Calculated properties

As measured, GaAs (F-43m) has a bulk modulus of 75 GPa (cubic). ZB GaAs was studied in PBEsol, Reuss's bound at 300 K, where its BR (300 K, PBEsol) equals 67.5 GPa.